Calculated properties

ZrGe$_3$O$_8$ (C222), biaxial ε$_∥$ = +0.5%, (001) plane / PBE (remark: doubtful) / directional harmonic mean hole mass ⟨1/m$_h$*⟩⁻¹ 2.906 mₑ
theta-Al$_2$O$_3$ (C2/m), biaxial ε$_∥$ = -4.5%, (001) plane / r2SCAN (remark: doubtful) / directional harmonic mean hole mass ⟨1/m$_h$*⟩⁻¹ 2.231 mₑ